r2SCAN + spin-orbit coupling predicts that triclinic C9H10BrNO4S (P-1) has an electronic band gap at the r2SCAN+SOC level of 3.91 eV.
r2SCAN+rVV10 predicts that C5H6AuCl2N11 (P-1) has a mean Au Bader volume of 19.5 Å³, a mean C Bader volume of 8.4 Å³, a mean N Bader volume of 13.8 Å³, a mean H Bader volume of 5.9 Å³ and a mean Cl Bader volume of 27.4 Å³.